First-principles data

At the DFT-r2SCAN level, AgBi2InS5 (space group Cmc21) shows a density-of-states mass of conduction electrons of 1.1 m₀, an electron effective density of states (Nc) at room temperature of 3.1e+19 cm⁻³, an E_CB2 − E_CB1 of 0.00 eV, an effective mass of a hole (m*_h) of 1.2 m₀, a hole DOS mass m_dh of 1.6 m₀ and a VB effective density of states at room temperature of 5.1e+19 cm⁻³.

At the r2SCAN+rVV10 level, α-BiBr (space group C2/m) shows a density-of-states mass of conduction electrons of 0.32 m₀, an electron effective density of states (Nc) at room temperature of 4.6e+18 cm⁻³, an E_CB2 − E_CB1 of 0.01 eV, an effective mass of a hole (m*_h) of 0.62 m₀, a hole DOS mass m_dh of 0.68 m₀ and a VB effective density of states at room temperature of 1.4e+19 cm⁻³.

According to DFT-r2SCAN, In2S3 (indium sulfide) (space group C2/m) has a density-of-states mass of conduction electrons of 0.14 m₀, an electron effective density of states (Nc) at room temperature of 1.3e+18 cm⁻³, an E_CB2 − E_CB1 of 1.46 eV, an effective mass of a hole (m*_h) of 1.2 m₀, a hole DOS mass m_dh of 4.9 m₀ and a VB effective density of states at room temperature of 2.7e+20 cm⁻³.

According to DFT-r2SCAN, SnSbO4 (space group Cmmm) has a density-of-states mass of conduction electrons of 0.70 m₀, an electron effective density of states (Nc) at room temperature of 1.5e+19 cm⁻³, an E_CB2 − E_CB1 of 1.91 eV, an effective mass of a hole (m*_h) of 0.61 m₀, a hole DOS mass m_dh of 2.1 m₀ and a VB effective density of states at room temperature of 7.8e+19 cm⁻³.

At the r2SCAN+rVV10 level, NaCu2PaCl8 (space group P-1) shows a density-of-states mass of conduction electrons of 30 m₀, an electron effective density of states (Nc) at room temperature of 4.1e+21 cm⁻³, an E_CB2 − E_CB1 of 0.21 eV, an effective mass of a hole (m*_h) of 6.4 m₀, an effective hole mass in the layer plane of 7.2 m₀ and a hole DOS mass m_dh of 9.5 m₀.

At the r2SCAN+rVV10 level, Rb2HgSe (space group Fm-3m) shows a density-of-states mass of conduction electrons of 1.9 m₀, an electron effective density of states (Nc) at room temperature of 6.4e+19 cm⁻³, an E_CB2 − E_CB1 of 1.10 eV, an effective mass of a hole (m*_h) of 1.0 m₀, a hole DOS mass m_dh of 3.6 m₀ and a VB effective density of states at room temperature of 1.7e+20 cm⁻³.

At the DFT-r2SCAN level, BaGe6N8 (space group Imm2) shows a density-of-states mass of conduction electrons of 1.5 m₀, an electron effective density of states (Nc) at room temperature of 4.4e+19 cm⁻³, an E_CB2 − E_CB1 of 0.24 eV, an effective mass of a hole (m*_h) of 1.7 m₀, a hole DOS mass m_dh of 3.9 m₀ and a VB effective density of states at room temperature of 1.9e+20 cm⁻³.

At the r2SCAN+rVV10 level, Fr4USe4 (space group I-42m) shows a density-of-states mass of conduction electrons of 15 m₀, an electron effective density of states (Nc) at room temperature of 1.4e+21 cm⁻³, a CB1–CB2 separation within the CBM spin channel of 0.12 eV, an absolute energy difference between the majority- and minority-spin conduction band edges of 0.90 eV, an effective mass of a hole (m*_h) of 28 m₀ and a hole DOS mass m_dh of 15 m₀.

At the r2SCAN+U level, Bi2MgMnO6 (space group R3) shows a density-of-states mass of conduction electrons of 0.95 m₀, an electron effective density of states (Nc) at room temperature of 2.3e+19 cm⁻³, a CB1–CB2 separation within the CBM spin channel of 0.35 eV, an effective mass of a hole (m*_h) of 4.1 m₀, a hole DOS mass m_dh of 6.6 m₀ and a VB effective density of states at room temperature of 4.2e+20 cm⁻³.

At the DFT-r2SCAN level, K2Cu(SeO4)2 (space group P-1) shows a density-of-states mass of conduction electrons of 8.1 m₀, an electron effective density of states (Nc) at room temperature of 5.8e+20 cm⁻³, a CB1–CB2 separation within the CBM spin channel of 2.48 eV, an absolute energy difference between the majority- and minority-spin conduction band edges of 1.80 eV, an effective mass of a hole (m*_h) of 12 m₀ and a hole DOS mass m_dh of 8.5 m₀.

According to DFT-r2SCAN, Li2PaNpO6 (space group R-3) has a density-of-states mass of conduction electrons of 14 m₀, an electron effective density of states (Nc) at room temperature of 1.3e+21 cm⁻³, a CB1–CB2 separation within the CBM spin channel of 0.00 eV, an absolute energy difference between the majority- and minority-spin conduction band edges of 0.48 eV, an effective mass of a hole (m*_h) of 5.0 m₀ and a hole DOS mass m_dh of 2.5 m₀.

According to DFT-r2SCAN, Cs2Rb3OsO6 (space group C2/m) has a density-of-states mass of conduction electrons of 2.9 m₀, an electron effective density of states (Nc) at room temperature of 1.2e+20 cm⁻³, a CB1–CB2 separation within the CBM spin channel of 0.07 eV, an absolute energy difference between the majority- and minority-spin conduction band edges of 0.22 eV, an effective mass of a hole (m*_h) of 9.7 m₀ and a hole DOS mass m_dh of 11 m₀.